Calculations on CaPtAu (space group Imma) with r²SCAN yield an intensity reflection coefficient at 450 nm of 55 %, an intensity reflection coefficient at 550 nm of 57 %, an intensity reflection coefficient at 633 nm of 62 % and an intensity reflection coefficient at 650 nm of 63 %. With r²SCAN, we obtain for Sc5Ge3 (space group P63/mcm) an intensity reflection coefficient at 450 nm of 46 %, an intensity reflection coefficient at 550 nm of 52 %, an intensity reflection coefficient at 633 nm of 51 % and an intensity reflection coefficient at 650 nm of 51 %.